Relaxed structures from a DFT study of an O vacancy near the interface of amorphous SiO2 on β-Ga2O3(-201)

They can include metastable forms and reference structures, such as a clean host or a free molecule. Learned potentials proposed many of the starting structures, and made any amorphous part.

A periodic cell (Ga120O311Si66, charge +1, net moment 1 μB), relaxed in HSE06:
497
Lattice="10.9108 10.5813 0 -10.2616 10.5813 0 0 0 27.0751" pbc="T T T"
Ga 8.284 11.496 0.23
Ga -6.494 6.859 0.295
Ga 4.154 6.885 0.302
Ga -2.257 11.18 0.352
Ga -0.293 2.992 0.655
Ga 1.795 4.822 0.696
Ga 0 13.487 0.666
Ga 2.06 15.384 0.698
O -0.843 1.216 0.765
O 3.549 5.217 0.84
O -0.483 11.713 0.846
O -4.79 7.215 0.917
O 5.887 7.261 0.897
O -2.546 9.415 0.903
O 3.807 15.794 0.87
O 1.456 3.084 1.119
O -1.602 6.58 1.054
O 1.751 13.643 1.11
O -1.339 17.12 1.088
Ga 6.494 8.958 1.2
O -8.293 10.909 1.209
O 2.429 10.932 1.21
O -7.593 8.05 1.343
Ga -4.219 8.872 1.332
O 0.187 8.914 1.268
O 0.307 19.539 1.287
O 3.081 8.043 1.37
O -3.324 12.221 1.389
O 7.273 12.3 1.435
O -3.939 15.055 1.44
O -4.301 4.521 1.469
O -5.471 10.138 1.526
O 5.195 10.162 1.537
O -6.147 12.986 1.492
O 4.449 13.005 1.485
O -1.511 3.923 1.584
O -1.189 14.458 1.605
O 0.856 6.034 1.685
O 1.134 16.616 1.687
Ga 0.145 0.143 2.247
Ga -5.68 14.703 2.213
Ga 4.875 14.712 2.226
Ga -3.62 16.698 2.239
Ga -4.017 6.149 2.341
Ga -1.549 8.474 2.269
Ga 0.477 10.669 2.286
Ga -4.946 11.812 2.328
Ga -2.819 13.793 2.285
Ga -3.135 3.345 2.374
Ga 1.536 7.582 2.419
Ga -7.078 9.635 2.415
Ga 3.566 9.64 2.403
Ga 5.634 11.853 2.367
Ga -7.782 12.733 2.428
Ga 2.802 12.698 2.395
Ga 1.873 18.104 2.479
Ga -1.125 19.038 2.521
Ga -0.88 5.514 2.55
Ga -0.559 16.046 2.566
O 7.306 8.2 2.868
O -3.398 8.018 2.974
O 9.494 10.159 3.232
O 0.77 1.577 3.281
O 5.132 5.735 3.327
O -8.91 9.31 3.32
O 1.73 9.332 3.322
O -1.062 10.066 3.259
O 1.116 12.123 3.295
O 3.001 3.728 3.399
O -5.506 5.704 3.398
O -0.571 7.298 3.427
O -4.467 13.476 3.447
O 3.306 14.268 3.403
O -2.646 5.309 3.452
O -6.815 11.342 3.454
O 3.828 11.351 3.457
O 6.115 13.503 3.475
O -2.291 16.026 3.456
O -0.144 17.852 3.519
O 4.594 8.559 3.648
O -3.898 10.692 3.622
O -1.723 12.859 3.646
O -2.034 2.344 3.662
O 0.165 4.42 3.721
O -6.061 8.547 3.663
O 6.698 10.781 3.653
O 0.477 14.96 3.736
O 2.376 6.565 3.771
O 2.683 17.091 3.807
Ga -0.338 2.738 4.216
Ga 1.87 4.867 4.243
Ga 6.204 9.145 4.237
Ga -2.23 11.19 4.173
Ga 8.354 11.279 4.203
Ga -0.031 13.266 4.208
Ga -6.517 6.885 4.306
Ga 4.104 6.896 4.256
Ga -4.408 9.067 4.259
Ga 2.184 15.384 4.276
Ga -9.035 9.426 5.238
Ga 1.556 9.422 5.226
Ga -2.81 5.233 5.308
Ga -0.649 7.33 5.296
Ga -6.846 11.523 5.311
Ga 3.743 11.53 5.311
Ga -4.655 13.666 5.264
Ga 5.919 13.679 5.29
Ga -2.489 15.826 5.293
Ga -0.284 17.875 5.396
O 1.042 7.767 5.831
O -7.357 9.839 5.835
O 3.237 9.84 5.823
O -2.962 14.143 5.839
O -3.296 3.558 5.871
O -1.115 5.651 5.881
O -5.156 11.989 5.851
O 5.426 12 5.876
O -0.792 16.202 5.904
O 1.4 18.352 5.876
O -4.001 6.422 6.03
O 6.59 6.432 6.022
O -1.854 8.518 6.002
O 8.752 8.515 5.997
O -10.201 10.625 6.009
O 0.392 10.617 6.01
O -2.362 11.3 6.043
O -0.478 2.824 6.077
O 1.696 4.928 6.097
O -6.722 7.036 6.132
O 3.873 7.038 6.092
O -4.566 9.168 6.078
O 6.047 9.187 6.061
O 8.231 11.317 6.063
O -7.997 12.731 6.08
O 2.59 12.73 6.09
O -0.157 13.386 6.074
O -5.809 14.844 6.073
O 4.763 14.85 6.098
O 2.013 15.496 6.123
Ga -1.19 10.046 7.038
Ga 9.399 10.054 7.049
Ga 0.707 1.572 7.089
Ga -2.281 2.476 7.096
Ga 2.906 3.68 7.115
Ga -0.071 4.557 7.115
Ga -5.522 5.799 7.124
Ga 5.062 5.801 7.1
Ga 2.092 6.675 7.08
Ga -3.381 7.934 7.108
Ga 7.206 7.939 7.1
Ga -6.346 8.812 7.135
Ga 4.24 8.809 7.113
Ga -4.162 10.952 7.125
Ga 6.422 10.956 7.138
Ga 1.029 12.137 7.087
Ga -1.955 13.048 7.071
Ga 3.225 14.252 7.141
Ga 0.253 15.117 7.134
Ga 2.428 17.25 7.124
O -1.081 1.231 8.092
O 3.286 5.425 8.112
O 0.541 6.098 8.112
O -5.13 7.56 8.103
O 5.455 7.568 8.084
O -7.892 8.216 8.121
O 2.685 8.213 8.085
O -2.973 9.689 8.078
O 7.621 9.69 8.078
O -5.734 10.376 8.101
O 4.853 10.366 8.1
O -0.762 11.803 8.084
O -3.489 12.476 8.143
O 3.605 16 8.141
O 0.856 16.678 8.12
O 1.11 3.326 8.155
O -1.63 3.966 8.164
O -0.166 8.954 8.242
O 7.101 12.472 8.169
O 1.432 13.897 8.17
O -1.311 14.532 8.166
O 0.161 19.537 8.245
O -4.476 4.724 8.326
O -2.328 6.821 8.288
O -8.552 11.074 8.316
O 2.036 11.068 8.318
O -4.15 15.312 8.307
O -2.001 17.405 8.281
O -6.331 13.204 8.369
O 4.255 13.195 8.386
Ga -0.641 7.287 8.832
Ga -0.319 17.872 8.845
Ga -2.802 5.16 8.917
Ga -9.067 9.402 8.868
Ga 1.518 9.393 8.859
Ga -2.477 15.741 8.907
Ga -6.881 11.541 8.973
Ga 3.706 11.529 8.979
Ga -4.655 13.66 8.962
Ga 5.929 13.655 8.982
Ga -1.226 1.336 9.941
Ga -0.903 11.914 9.931
Ga 0.963 3.425 10.036
Ga 3.139 5.525 9.971
Ga -5.305 7.667 9.969
Ga 5.28 7.673 9.953
Ga -3.15 9.817 9.953
Ga 7.438 9.82 9.956
Ga 3.463 16.103 10
Ga 1.286 14.002 10.05
O -3.582 8.088 10.401
O 7.003 8.089 10.393
O -1.425 10.241 10.397
O 9.163 10.242 10.397
O -5.753 5.964 10.474
O 4.833 5.968 10.455
O 0.427 1.77 10.573
O 2.643 3.878 10.602
O 0.747 12.346 10.575
O 2.965 14.453 10.618
O -0.755 7.302 10.682
O -6.391 8.914 10.686
O 4.193 8.915 10.677
O 1.322 9.409 10.689
O -0.433 17.887 10.69
O 1.645 19.995 10.697
O -2.91 5.201 10.785
O 2.04 6.766 10.76
O -4.277 10.947 10.812
O 6.31 10.947 10.817
O -7.11 11.727 10.783
O 3.476 11.721 10.788
O -4.622 13.826 10.814
O 5.96 13.824 10.831
O -2.586 15.786 10.777
O 2.359 17.349 10.772
O -0.215 4.574 10.931
O 0.107 15.156 10.935
O -1.935 12.867 11.257
O 8.652 12.868 11.265
Ga -2.604 7.037 11.614
Ga -0.358 9.167 11.607
Ga -2.284 17.62 11.611
Ga -0.035 19.752 11.615
Ga 0.509 6.181 11.686
Ga -7.88 8.368 11.744
Ga 2.707 8.364 11.738
Ga 0.827 16.762 11.697
Ga -4.522 15.505 11.8
Ga 6.065 15.501 11.82
Ga -8.768 11.283 11.908
Ga 1.818 11.277 11.907
Ga -1.805 4.138 11.983
Ga 4.668 10.45 11.952
Ga -5.915 10.452 11.951
Ga -3.835 12.422 11.967
Ga 6.749 12.42 11.978
Ga -6.719 13.381 12.014
Ga 3.866 13.379 12.027
Ga -1.487 14.718 11.982
O -1.936 8.647 12.456
O 8.644 8.652 12.454
O -4.217 6.478 12.627
O 6.367 6.478 12.62
O 0.121 10.749 12.63
O 10.707 10.755 12.634
O -7.641 10.005 12.68
O 2.944 9.998 12.679
O 4.198 4.421 12.823
O 0.691 7.853 12.831
O -5.497 12.171 12.769
O 5.086 12.165 12.778
O 4.518 15.002 12.838
O 1.012 18.436 12.837
O 1.929 2.311 12.921
O -1.626 5.943 12.948
Ga -1.137 11.988 12.917
Ga 9.448 11.991 12.929
O 2.25 12.885 12.926
O -1.3 16.528 12.945
O 1.426 5.155 13.012
O -6.934 7.279 13.006
O 3.655 7.277 13.002
O 1.749 15.735 13.018
O -4.884 9.372 13.175
O 5.7 9.37 13.175
O -3.286 14.264 13.164
O 7.292 14.264 13.172
O -0.897 3.102 13.342
O -2.776 11.321 13.329
O 7.808 11.322 13.335
O -0.573 13.68 13.337
Ga -3.107 9.511 13.529
Ga 7.475 9.511 13.532
Ga 3.097 5.681 13.592
Ga 3.418 16.267 13.604
Ga 0.844 3.541 13.733
Ga -5.201 7.64 13.72
Ga 5.384 7.637 13.72
Ga 1.165 14.118 13.735
Si -2.188 6.567 14.418
Si -1.862 17.148 14.417
O -3.204 7.85 14.521
O 7.38 7.847 14.519
Si 0.542 7.876 14.463
Si 0.866 18.455 14.468
Si -3.618 3.862 14.827
Si -3.287 14.441 14.82
O 0.834 9.377 14.945
O -0.821 7.209 15.04
O -0.499 17.792 15.044
O 1.164 19.953 14.953
O 1.653 6.86 15.059
O 1.974 17.435 15.063
O -2.812 5.249 15.159
O -2.482 15.828 15.155
O 0.744 4.187 15.442
O -5.764 7.247 15.402
O 4.827 7.248 15.405
O 1.065 14.761 15.444
O -2.626 13.125 15.515
O 7.957 13.125 15.517
O -4.778 14.548 15.485
O 5.803 14.544 15.497
O 3.137 5.153 15.639
O -1.027 10.976 15.633
O 9.561 10.977 15.619
O 3.457 15.735 15.651
Si 1.499 5.495 15.945
Si 1.816 16.069 15.949
Si -10.121 10.445 16.093
Si 0.464 10.439 16.098
O 1.131 1.144 16.27
O 1.451 11.721 16.292
Si 4.171 4.09 16.397
Si -2.185 11.85 16.397
Si 8.406 11.848 16.392
O -7.038 13.371 16.419
O 3.532 13.378 16.439
Si 4.489 14.671 16.41
Si -5.746 8.033 16.766
Si 4.844 8.033 16.77
O -6.701 9.366 16.845
O 3.892 9.368 16.845
O -3.432 10.936 16.895
O 7.164 10.935 16.9
O -4.225 8.489 17.153
O 6.366 8.487 17.161
Si -8.162 12.583 17.275
Si 2.415 12.582 17.298
O 0.942 5.931 17.369
O 0.495 9.554 17.435
O 1.246 16.504 17.368
O 0.815 20.16 17.444
O -1.403 12.308 17.722
O 9.207 12.308 17.705
O 4.481 4.573 17.916
O 4.807 15.155 17.927
O -6.346 7.137 17.995
O 4.238 7.138 17.997
Si -3.863 9.802 18.007
Si 6.726 9.803 18.013
O -2.534 4.133 18.194
O -7.273 11.63 18.2
O 3.321 11.632 18.209
O -2.239 14.71 18.21
O 1.27 2.948 18.3
Si -6.802 10.109 18.29
Si 3.787 10.11 18.292
O 1.583 13.514 18.334
O -1.454 6.404 18.702
O -1.147 16.981 18.713
Si -5.723 5.904 18.809
Si 4.848 5.899 18.813
O -4.124 6.128 18.824
Si 0.167 6.264 18.75
O -5.251 10.142 18.829
O 5.338 10.14 18.831
Si 0.474 16.841 18.75
Si -2.161 2.721 18.869
Si 0.976 9.203 18.936
Si -1.869 13.297 18.887
O -3.816 16.711 18.851
Si 1.298 19.786 18.938
O -2.623 9.535 19.026
O 7.963 9.546 19.038
Si -2.702 5.458 19.108
O -8.026 9.443 19.147
O 2.562 9.443 19.144
Si -2.395 16.035 19.127
O 0.734 7.654 19.287
O 1.048 18.235 19.274
O -3.229 12.749 19.59
O 7.398 12.751 19.579
Si 0.607 3.442 19.701
O 0.538 5.052 19.733
Si 0.906 14.022 19.725
O 0.845 15.634 19.736
O -0.886 2.834 19.846
O -0.059 10.086 19.832
O -0.59 13.417 19.861
O 0.266 20.655 19.851
O 4.263 5.859 20.322
Si -1.604 9.788 20.267
Si 8.981 9.786 20.28
O 4.621 16.465 20.324
O -2.697 4.969 20.651
O -2.385 15.543 20.669
O 1.406 3.033 21.018
O -2.173 11.016 21.127
Si -3.347 12.105 21.083
Si 7.271 12.123 21.074
O 1.685 13.64 21.063
O 8.432 11.018 21.153
O -1.499 8.548 21.307
O 5.825 11.445 21.307
O -1.199 19.113 21.309
O -4.784 11.417 21.358
O 3.318 10.269 21.719
O -7.284 10.234 21.751
Si 4.36 5.561 21.928
Si 4.71 16.157 21.927
Si -3.296 4.346 22.023
Si -2.994 14.905 22.032
O 3.852 12.876 22.111
O -2.968 13.29 22.104
O 7.651 13.31 22.096
Si -6.159 11.363 22.208
Si 4.449 11.399 22.152
O -6.757 12.842 22.188
O -4.556 15.283 22.164
O 6.051 15.29 22.162
Si 2.305 3.31 22.32
O 3.006 4.764 22.345
Si 2.651 13.915 22.318
O 3.347 15.37 22.328
O 0.879 8.788 22.525
O 1.181 19.332 22.515
Si -0.454 19.173 22.748
Si -0.766 8.652 22.754
Si -8.453 9.731 22.816
Si 2.158 9.774 22.803
O -6.072 6.856 22.916
O 4.485 6.851 22.906
O -2.339 4.92 23.182
O -2.031 15.451 23.2
O -9.097 11.122 23.297
O 1.515 11.166 23.276
O 9.272 9.916 23.541
O -1.297 9.999 23.5
O -1.271 7.344 23.566
O -0.937 17.858 23.556
O 1.391 3.066 23.667
O 4.826 11.128 23.701
O 1.813 13.671 23.709
O -5.818 11.075 23.763
O -7.596 9.118 24.036
O 3.046 9.187 24.015
Si -2.322 6.227 24.13
Si -2.016 16.768 24.128
O 6.726 6.659 24.209
O -3.854 6.659 24.264
Si 5.214 7.191 24.343
Si 0.895 1.691 24.367
Si -5.377 7.162 24.378
Si 1.267 12.297 24.376
O 5.525 8.778 24.574
Si 4.387 9.893 24.622
O -5.113 8.748 24.663
Si -6.275 9.836 24.672
O -0.309 12.183 24.736
O -0.672 1.504 24.764
Si -1.254 10.839 24.876
Si 9.226 10.799 24.875
O 7.898 11.433 25.546
O -1.864 5.81 25.608
O -6.311 6.645 25.577
O 4.313 6.712 25.579
O -2.571 11.332 25.638
O -1.61 16.373 25.628
O 2.03 12.001 25.79
O -8.584 12.059 25.785
O -0.671 9.728 25.926
O 9.534 9.686 26.071
O 4.094 10.432 26.122
O -6.655 10.34 26.165
O 0.227 7.26 26.297
O 1.798 9.389 26.329
O -9.095 9.518 26.26
O 0.429 17.861 26.32
O 0.143 4.678 26.719
Si 0.367 8.805 26.694
Si 2.601 10.749 26.657
Si -8.134 10.758 26.652
O 0.418 15.25 26.731
Si 0.465 19.405 26.721
Si -0.796 6.075 26.765
Si -0.541 16.624 26.787

A periodic cell (Ga120O311Si66), relaxed in HSE06:
497
Lattice="10.9108 10.5813 0 -10.2616 10.5813 0 0 0 27.0751" pbc="T T T"
Ga -6.485 6.853 0.305
Ga 4.167 6.893 0.326
Ga 8.157 11.046 0.376
Ga -2.264 11.199 0.375
Ga -0.354 2.874 0.659
Ga 1.76 4.782 0.689
Ga 0 13.485 0.673
Ga 2.077 15.364 0.703
O -0.882 1.091 0.834
O 3.517 5.216 0.835
O -0.482 11.71 0.847
O -4.776 7.208 0.921
O 5.888 7.338 0.899
O -2.545 9.427 0.91
O 3.824 15.778 0.856
O 1.407 3.041 1.111
O -1.612 6.553 1.051
Ga 6.62 9.054 1.081
O 1.751 13.629 1.122
O -1.301 17.149 1.083
O -8.233 10.912 1.218
O 2.405 10.919 1.215
Ga -4.215 8.869 1.338
O 0.176 8.902 1.268
O 0.374 19.485 1.289
O -7.575 8.036 1.358
O 3.054 8.024 1.385
O -3.324 12.259 1.399
O 7.252 12.254 1.406
O -3.958 15.115 1.448
O -4.296 4.506 1.466
O -5.459 10.141 1.537
O -6.151 12.997 1.486
O 4.436 12.989 1.484
O -1.514 3.881 1.587
O 5.187 10.115 1.56
O -1.193 14.47 1.588
O 0.842 6.001 1.695
O 1.148 16.587 1.697
Ga -5.699 14.723 2.199
Ga 4.887 14.687 2.23
Ga 0.106 0.125 2.252
Ga -3.149 3.254 2.288
Ga -4.003 6.128 2.337
Ga -1.551 8.484 2.282
Ga 0.492 10.662 2.286
Ga -4.945 11.83 2.328
Ga 5.635 11.815 2.33
Ga -2.834 13.855 2.296
Ga -3.657 16.775 2.269
Ga 1.506 7.564 2.425
Ga -7.077 9.639 2.416
Ga 3.578 9.609 2.401
Ga -7.795 12.715 2.411
Ga 2.804 12.687 2.409
Ga -1.167 18.995 2.447
Ga -0.891 5.487 2.538
Ga 1.849 18.115 2.461
Ga -0.563 16.042 2.567
O 7.288 8.097 2.926
O -3.392 8.033 2.979
O 0.766 1.548 3.296
O 5.098 5.744 3.335
O -8.901 9.311 3.322
O 1.714 9.325 3.326
O -1.061 10.078 3.26
O 9.486 10.087 3.25
O 1.11 12.121 3.304
O 2.976 3.721 3.384
O -5.502 5.703 3.393
O -0.556 7.305 3.42
O -4.476 13.495 3.447
O 3.304 14.272 3.403
O -2.309 15.964 3.445
O -2.629 5.351 3.454
O 3.806 11.341 3.461
O -6.803 11.351 3.458
O 6.104 13.49 3.46
O -0.162 17.838 3.497
O -3.9 10.712 3.631
O -1.731 12.881 3.65
O -2.052 2.306 3.656
O 0.136 4.403 3.737
O -6.058 8.556 3.669
O 4.547 8.557 3.697
O 6.683 10.749 3.665
O 0.471 14.96 3.743
O 2.336 6.557 3.792
O 2.673 17.106 3.802
Ga -0.361 2.712 4.204
Ga 1.845 4.848 4.237
Ga 6.204 9.091 4.204
Ga -2.229 11.209 4.164
Ga 8.345 11.233 4.188
Ga -0.034 13.266 4.207
Ga -6.521 6.888 4.285
Ga 4.063 6.891 4.265
Ga -4.404 9.079 4.254
Ga 2.18 15.395 4.26
Ga -9.036 9.424 5.226
Ga 1.553 9.421 5.22
Ga -2.806 5.231 5.294
Ga -0.646 7.325 5.287
Ga -6.847 11.524 5.307
Ga 3.746 11.522 5.304
Ga -4.659 13.667 5.262
Ga 5.923 13.671 5.269
Ga -2.488 15.814 5.284
Ga -0.292 17.876 5.366
O -7.362 9.842 5.84
O 3.222 9.846 5.847
O -3.297 3.559 5.866
O -1.118 5.654 5.892
O 1.034 7.773 5.85
O -5.161 11.992 5.86
O 5.421 12.003 5.882
O -2.97 14.139 5.854
O -0.797 16.206 5.905
O 1.388 18.353 5.874
O -3.996 6.416 6.034
O 6.59 6.416 6.026
O -1.851 8.512 6.003
O 8.755 8.505 6.009
O -10.199 10.617 6.014
O 0.391 10.615 6.015
O -2.362 11.3 6.042
O -0.485 2.815 6.074
O 1.688 4.92 6.1
O -6.721 7.034 6.12
O 3.86 7.028 6.105
O -4.563 9.17 6.076
O 6.043 9.171 6.051
O 8.23 11.305 6.059
O -7.997 12.727 6.087
O 2.593 12.724 6.093
O -0.159 13.385 6.077
O -5.814 14.839 6.078
O 4.77 14.842 6.094
O 2.013 15.495 6.115
Ga -1.188 10.043 7.03
Ga 9.399 10.046 7.042
Ga 0.703 1.565 7.083
Ga -2.282 2.468 7.081
Ga 2.902 3.676 7.115
Ga -0.073 4.552 7.108
Ga -5.521 5.794 7.109
Ga 5.061 5.795 7.097
Ga 2.089 6.673 7.082
Ga -3.379 7.929 7.1
Ga 7.203 7.933 7.087
Ga -6.346 8.808 7.124
Ga 4.244 8.805 7.105
Ga -4.162 10.949 7.119
Ga 6.426 10.944 7.115
Ga 1.032 12.136 7.082
Ga -1.956 13.044 7.07
Ga 3.229 14.249 7.127
Ga 0.253 15.117 7.124
Ga 2.425 17.248 7.107
O -1.082 1.226 8.088
O 3.28 5.417 8.117
O 0.541 6.09 8.12
O -5.131 7.559 8.097
O 5.454 7.56 8.084
O -7.892 8.209 8.116
O 2.689 8.207 8.098
O -2.972 9.686 8.077
O 7.618 9.684 8.076
O -5.732 10.37 8.103
O 4.859 10.359 8.102
O -0.762 11.802 8.084
O 3.605 15.998 8.131
O 0.858 16.673 8.12
O 1.105 3.321 8.157
O -1.631 3.958 8.164
O -3.487 12.468 8.152
O 7.104 12.463 8.165
O 1.431 13.897 8.165
O -1.311 14.529 8.169
O -4.481 4.725 8.327
O -2.333 6.823 8.296
O -0.171 8.958 8.251
O -8.557 11.073 8.322
O 2.031 11.071 8.327
O -4.157 15.309 8.317
O -2.008 17.405 8.289
O 0.156 19.538 8.254
O -6.336 13.202 8.376
O 4.251 13.197 8.388
Ga -0.642 7.285 8.826
Ga -0.322 17.867 8.834
Ga -2.803 5.156 8.908
Ga -9.067 9.396 8.86
Ga 1.519 9.391 8.854
Ga -2.48 15.737 8.902
Ga -6.883 11.536 8.968
Ga 3.709 11.525 8.969
Ga 5.931 13.648 8.968
Ga -4.657 13.653 8.961
Ga -1.229 1.336 9.93
Ga 5.277 7.672 9.946
Ga -3.153 9.819 9.946
Ga 7.432 9.82 9.944
Ga -0.906 11.915 9.925
Ga 0.959 3.424 10.032
Ga 3.135 5.523 9.97
Ga -5.308 7.67 9.958
Ga 1.284 14.002 10.04
Ga 3.461 16.103 9.984
O -3.588 8.094 10.406
O 6.997 8.093 10.4
O -1.433 10.247 10.405
O 9.154 10.247 10.404
O -5.759 5.969 10.473
O 4.826 5.972 10.463
O 0.419 1.772 10.578
O 2.636 3.879 10.609
O 0.741 12.351 10.58
O 2.96 14.458 10.617
O -0.757 7.303 10.681
O -6.392 8.914 10.686
O 4.194 8.913 10.681
O 1.321 9.41 10.689
O -0.434 17.886 10.685
O 1.645 19.995 10.694
O -2.913 5.201 10.781
O 2.04 6.764 10.768
O -4.278 10.945 10.816
O 6.309 10.944 10.819
O -7.112 11.725 10.782
O 3.476 11.721 10.783
O -4.628 13.824 10.816
O 5.958 13.822 10.823
O -2.59 15.784 10.777
O 2.362 17.347 10.772
O -0.217 4.574 10.933
O 0.107 15.156 10.934
O -1.938 12.869 11.256
O 8.649 12.869 11.261
Ga -2.605 7.036 11.606
Ga -0.359 9.167 11.603
Ga -2.284 17.619 11.605
Ga -0.037 19.751 11.606
Ga 0.505 6.182 11.685
Ga -7.881 8.368 11.741
Ga 2.706 8.365 11.737
Ga 0.827 16.763 11.69
Ga -4.523 15.506 11.797
Ga 6.065 15.502 11.806
Ga 4.668 10.449 11.948
Ga -5.917 10.451 11.947
Ga -8.769 11.28 11.902
Ga 1.817 11.276 11.9
Ga -1.807 4.138 11.979
Ga -3.838 12.423 11.967
Ga 6.748 12.421 11.972
Ga -6.721 13.379 12.009
Ga 3.866 13.376 12.014
Ga -1.486 14.719 11.977
O -1.934 8.644 12.458
O 8.648 8.646 12.456
O -4.216 6.474 12.628
O 6.368 6.475 12.624
O 0.122 10.748 12.631
O 10.707 10.751 12.633
O -7.643 10.004 12.679
O 2.943 9.999 12.678
O 4.198 4.418 12.824
O 0.69 7.853 12.831
O -5.5 12.169 12.77
O 5.085 12.166 12.774
O 4.522 14.998 12.831
O 1.013 18.437 12.834
O 1.928 2.308 12.922
O -1.626 5.943 12.945
Ga -1.137 11.989 12.905
Ga 9.448 11.99 12.913
O 2.252 12.886 12.922
O -1.301 16.526 12.943
O 1.422 5.157 13.016
O -6.934 7.28 13.009
O 3.653 7.28 13.009
O 1.746 15.738 13.018
O -4.886 9.372 13.176
O 5.698 9.371 13.177
O -3.289 14.263 13.167
O 7.295 14.261 13.171
O -0.898 3.099 13.339
O -2.775 11.322 13.329
O 7.81 11.323 13.333
O -0.574 13.68 13.335
Ga -3.109 9.511 13.522
Ga 7.475 9.512 13.523
Ga 3.096 5.679 13.584
Ga 3.421 16.261 13.587
Ga 0.842 3.538 13.73
Ga -5.201 7.639 13.718
Ga 5.385 7.637 13.72
Ga 1.165 14.118 13.728
Si -2.19 6.568 14.412
Si -1.865 17.15 14.411
O 7.379 7.849 14.518
O -3.206 7.85 14.519
Si 0.539 7.877 14.462
Si 0.865 18.459 14.464
Si -3.616 3.861 14.824
Si -3.289 14.444 14.82
O 0.833 9.377 14.947
O -0.824 7.211 15.039
O -0.501 17.795 15.039
O 1.164 19.957 14.952
O 1.649 6.862 15.063
O 1.971 17.441 15.065
O -2.812 5.25 15.156
O -2.484 15.831 15.154
O 0.745 4.185 15.441
O -5.76 7.255 15.405
O 4.832 7.25 15.409
O 1.067 14.763 15.44
O -2.626 13.129 15.519
O 7.959 13.127 15.521
O -4.778 14.55 15.492
O 5.805 14.545 15.495
O 3.137 5.157 15.642
O -1.025 10.979 15.639
O 9.566 10.979 15.632
O 3.459 15.737 15.642
Si 1.498 5.495 15.943
Si 1.818 16.072 15.943
Si -10.116 10.444 16.098
Si 0.465 10.44 16.098
O 1.135 1.144 16.288
O 1.455 11.721 16.294
Si 4.171 4.098 16.404
Si -2.183 11.855 16.4
Si 8.41 11.852 16.398
O -7.041 13.38 16.435
O 3.535 13.381 16.437
Si 4.49 14.676 16.404
Si -5.74 8.041 16.768
Si 4.851 8.037 16.772
O -6.691 9.376 16.849
O 3.9 9.372 16.846
O -3.43 10.944 16.901
O 7.167 10.939 16.906
O -4.218 8.494 17.158
O 6.373 8.49 17.163
Si -8.161 12.587 17.292
Si 2.42 12.584 17.297
O 0.94 5.927 17.369
O 0.499 9.556 17.436
O 1.255 16.502 17.367
O 0.826 20.149 17.442
O -1.4 12.315 17.723
O 9.205 12.313 17.714
O 4.486 4.583 17.922
O 4.806 15.162 17.921
O -6.343 7.146 17.997
O 4.246 7.146 18.004
Si -3.856 9.807 18.013
Si 6.733 9.804 18.017
O -2.529 4.14 18.193
O -7.263 11.636 18.21
O 3.329 11.635 18.207
O -2.221 14.723 18.208
O 1.272 2.944 18.325
Si -6.794 10.114 18.297
Si 3.794 10.112 18.293
O 1.59 13.514 18.336
Si 0.166 6.267 18.749
O -1.454 6.413 18.7
O -1.135 16.992 18.712
Si -5.725 5.908 18.808
Si 4.858 5.907 18.819
O -4.125 6.132 18.821
O -5.243 10.144 18.837
O 5.343 10.141 18.835
O -3.805 16.718 18.848
Si 0.486 16.844 18.75
Si -2.165 2.729 18.875
Si 0.981 9.206 18.936
Si -1.859 13.309 18.886
Si 1.306 19.785 18.94
O -2.615 9.544 19.029
O 7.97 9.543 19.041
Si -2.702 5.464 19.107
O 2.567 9.446 19.143
Si -2.383 16.047 19.127
O -8.018 9.446 19.15
O 0.738 7.657 19.284
O 1.064 18.235 19.278
O -3.22 12.772 19.593
O 7.387 12.768 19.58
Si 0.603 3.448 19.72
O 0.534 5.059 19.736
Si 0.915 14.024 19.727
O 0.854 15.636 19.736
O -0.051 10.091 19.833
O 0.273 20.661 19.844
O -0.892 2.842 19.855
O -0.581 13.422 19.861
O 4.28 5.872 20.331
Si -1.596 9.8 20.271
Si 8.989 9.796 20.282
O 4.617 16.465 20.321
O -2.699 4.976 20.647
O -2.371 15.557 20.668
O 1.39 3.055 21.049
O -2.159 11.037 21.123
O 8.439 11.039 21.134
Si -3.33 12.128 21.087
Si 7.269 12.132 21.075
O 1.693 13.639 21.064
O -1.497 8.561 21.309
O 5.828 11.445 21.314
O -1.187 19.14 21.325
O -4.769 11.442 21.351
O -7.273 10.26 21.747
O 3.321 10.269 21.723
Si 4.376 5.574 21.939
Si 4.707 16.161 21.927
Si -3.295 4.353 22.023
Si -2.973 14.929 22.039
O 3.856 12.876 22.117
O -2.943 13.312 22.108
O 7.648 13.318 22.096
Si -6.146 11.388 22.2
Si 4.452 11.397 22.162
O -6.745 12.865 22.168
O -4.538 15.295 22.168
O 6.051 15.298 22.158
Si 2.314 3.326 22.337
O 3.018 4.779 22.349
Si 2.654 13.912 22.325
O 3.347 15.369 22.329
O 0.878 8.793 22.529
O 1.192 19.364 22.526
Si -0.768 8.66 22.761
Si -8.442 9.763 22.821
Si 2.16 9.776 22.81
Si -0.449 19.228 22.772
O -6.079 6.861 22.912
O 4.503 6.859 22.919
O -2.33 4.926 23.173
O -2.009 15.49 23.198
O -9.082 11.157 23.292
O 1.516 11.17 23.274
O -1.305 10.005 23.502
O 9.29 9.986 23.535
O -1.271 7.348 23.563
O -0.937 17.909 23.574
O 1.43 3.082 23.7
O 4.824 11.129 23.71
O 1.812 13.668 23.712
O -5.792 11.105 23.751
O -7.571 9.156 24.033
O 3.047 9.189 24.02
Si -2.321 6.229 24.128
Si -1.997 16.801 24.141
O -3.856 6.654 24.245
O 6.736 6.664 24.234
Si 0.92 1.704 24.393
Si -5.372 7.176 24.369
Si 5.223 7.194 24.366
Si 1.264 12.294 24.382
O -5.085 8.763 24.616
O 5.526 8.784 24.587
Si 4.386 9.896 24.636
Si -6.237 9.86 24.66
O -0.312 12.177 24.737
O -0.639 1.534 24.806
Si -1.257 10.832 24.889
Si 9.265 10.814 24.923
O -1.873 5.813 25.604
O -6.299 6.681 25.579
O 4.317 6.712 25.593
O 7.95 11.363 25.639
O -1.571 16.399 25.631
O -2.57 11.33 25.653
O -8.538 12.033 25.791
O 2.024 11.992 25.793
O -0.671 9.708 25.918
O 9.681 9.629 26.001
O 4.084 10.432 26.132
O -6.578 10.36 26.16
O 0.223 7.24 26.305
O 1.791 9.377 26.329
O -8.972 9.467 26.299
O 0.526 17.819 26.326
O 0.118 4.646 26.718
Si 0.361 8.786 26.696
Si -8.062 10.748 26.668
Si 2.588 10.739 26.667
O 0.433 15.23 26.73
Si 0.568 19.369 26.72
Si -0.801 6.047 26.767
Si -0.494 16.625 26.791
